DFT results

ordered Hf₀.₅Zr₀.₅GeSb (space group P4mm) was studied in DFT (r2SCAN), where its average QTAIM atomic volume of Hf equals 14.8 Å^3, its average QTAIM atomic volume of Zr equals 14.9 Å^3, its average QTAIM atomic volume of Ge equals 20.5 Å^3 and its average QTAIM atomic volume of Sb equals 27.5 Å^3. Ta₆Mn₅Fe (space group Immm) was studied in DFT (r2SCAN) (remark: metallic, and in good metals electrons carry most of the heat), where its bulk modulus divided by modulus of rigidity equals 2.14, its longitudinal sound velocity vL equals 5.36 km s⁻¹, its S-wave velocity VS equals 2.88 km s⁻¹, its average sound velocity equals 3.21 km s⁻¹, its Debye temperature equals 396 K and its glass limit of κ_lat equals 1.1 W/m·K. Within DFT (r2SCAN), Zr5FeRu4 (space group P4/mmm) is found to have a normalized volume derivative of the magnetic moment, (V/M)(dM/dV) of 2.94 and a modulus of hydrostatic compression of 178 GPa. Within DFT (r2SCAN), SrYAgS₃ (space group Pnma) is found to have an electron effective mass mn* (density of states) of 0.85 m0, an effective density of states for electrons at T = 300 K of 2e+19 cm^-3, a gap to the next-higher conduction band of 0.16 eV, an effective hole mass of 1.1 m0, a density of states effective mass of holes of 1.4 m0 and an effective valence band density of states (300 K) of 4.3e+19 cm^-3.